Calculated properties

Formula  Space group  Case  Theory  Remark  Result
SrPb2Bi  P4/mmm  +1.6% biaxial strain in the (110) plane  LDA  doubtful  DOS near E_F (about ±0.2 eV) 0.560 states/eV per atom
Ge1 Sc2 Te1  P63/mmc  under uniaxial strain of +3.6% in the [11-20] direction  HSE06  -  DOS near E_F (about ±0.2 eV) 0.113 states/eV per atom; strain energy 9.136 meV per atom; uniaxial normal stress (compression negative) 3.499 GPa
PtGe2  Pnnm  -  LDA  -  DOS near E_F (about ±0.2 eV) 0.381 states/eV per atom
Se4 Te2 Ti3  P3m1  keeping the Hf3Se4Te2 lattice  optPBE-vdW  doubtful: the average over energy may be far from the value at the Fermi level itself, and can even change the other way  DOS near E_F (about ±0.2 eV) 0.460 states/eV per atom
Cu1 Ru7  Cmm2  -  PBEsol  -  DOS near E_F (about ±0.2 eV) 0.969 states/eV per atom; Hill shear modulus 154.4 GPa; Young's modulus E in the Hill approximation 398.7 GPa; Poisson's ratio (Voigt–Reuss–Hill average) 0.291; polycrystalline longitudinal sound velocity 6.564 km/s; polycrystalline transverse sound velocity 3.563 km/s
Sc4Cu3  R-3m  -  HSE06  -  DOS near E_F (about ±0.2 eV) 0.668 states/eV per atom
BaCu2As2  P4/nmm  -  OFR2  -  DOS near E_F (about ±0.2 eV) 0.394 states/eV per atom
CaAg3Ga  I4mm  -  r2SCAN-L  -  DOS near E_F (about ±0.2 eV) 0.421 states/eV per atom
Ag1 Cd2 Fe1  P4/mmm  biaxial ε_∥ = +3%, (001) plane  PBEsol  -  DOS near E_F (about ±0.2 eV) 0.581 states/eV per atom; avg. Fermi velocity v_F 5.088 10⁵ m/s; degree of spin polarisation around E_F -44.77 %; maximum site-projected spin moment 2.666 μ_B; strain energy 4.414 meV per atom; mean biaxial stress (tension positive) 1.475 GPa
Y2BiO2  I4/mmm  +1.5% uniaxial strain along [100]  r2SCAN  -  DOS near E_F (about ±0.2 eV) 0.119 states/eV per atom
Al6 La2 Pd1  P-3m1  -  HISS  -  DOS near E_F (about ±0.2 eV) 0.452 states/eV per atom
Pb4CGe3  P-4m2  +3% biaxial strain in the (001) plane, other dimensions held  vdW-DF3-opt2  -  DOS near E_F (about ±0.2 eV) 0.285 states/eV per atom; strain energy 14.98 meV per atom; mean biaxial stress (tension positive) 2.640 GPa
Al5 Cu4 Pt1  P4/mmm  keeping the Ir4PtAl5 lattice  PBEsol  -  DOS near E_F (about ±0.2 eV) 0.305 states/eV per atom
Ti4 W1  C2/m  keeping the WMo4 lattice  vdW-DF2  -  DOS near E_F (about ±0.2 eV) 1.483 states/eV per atom
NbCoGa2  P4/mmm  -  SCAN+rVV10  -  DOS near E_F (about ±0.2 eV) 0.377 states/eV per atom; avg. Fermi velocity v_F 5.171 10⁵ m/s; degree of spin polarisation around E_F -5.56 %; maximum site-projected spin moment 0.887 μ_B
Mo2 Pt1 Rh1  P4/mmm  -  SCAN  -  DOS near E_F (about ±0.2 eV) 0.614 states/eV per atom; avg. Fermi velocity v_F 5.057 10⁵ m/s
N2 Y3  R-3m  -  LDA (VWN)  -  DOS near E_F (about ±0.2 eV) 0.660 states/eV per atom
Ca1 Pt1 Te1  I41md  -  WC  -  DOS near E_F (about ±0.2 eV) 0.335 states/eV per atom
In2 Mg1 Sr1 Zn1  I-4m2  -  v2-sregTM  -  DOS near E_F (about ±0.2 eV) 0.448 states/eV per atom
Fe1 Ga2 Mn1  Fm-3m  keeping the MnFeAl2 lattice  HSE06  -  DOS near E_F (about ±0.2 eV) 0.298 states/eV per atom; degree of spin polarisation around E_F -25.78 %; maximum site-projected spin moment 3.976 μ_B
C1 Ir2  Pnnm  -  LDA  -  DOS near E_F (about ±0.2 eV) 0.498 states/eV per atom
Al1 Cu1 Ru2  Fm-3m  -  GAM  -  DOS near E_F (about ±0.2 eV) 1.346 states/eV per atom; avg. Fermi velocity v_F 3.321 10⁵ m/s
YZn2AlSi  Imm2  -  r2SCAN-L  -  DOS near E_F (about ±0.2 eV) 0.336 states/eV per atom
Pt (platinum)  -  -  GW (G0W0 from PBEsol)  -  DOS near E_F (about ±0.2 eV) 1.777 states/eV per atom; avg. Fermi velocity v_F 4.368 10⁵ m/s